Computed values

[Ru(NO3)2(H2O)4] (solvent: water) (octahedral, singlet, ligand bound by 2 O; ligand, in any protonation state: nitrate) was studied in B3LYP-D4/C-PCM with 12 explicit outer waters, where its mean bond length from Ru to the ligand's O equals 2.074 Å, its mean bond length from Ru to water equals 2.136 Å, its number of hydrogen bonds donated to the outer waters equals 6 and its number of hydrogen bonds accepted from the outer waters equals 7.

[Ru(NO3)(OH)3(H2O)2] (solvent: water) (octahedral, triplet, ligand bound by 1 O; ligand, in any protonation state: nitrate) was studied in B3LYP-D4/C-PCM with 12 explicit outer waters, where its mean bond length from Ru to the ligand's O equals 2.126 Å, its mean bond length from Ru to hydroxide equals 1.919 Å, its mean bond length from Ru to water equals 2.102 Å, its number of hydrogen bonds donated to the outer waters equals 6 and its number of hydrogen bonds accepted from the outer waters equals 6.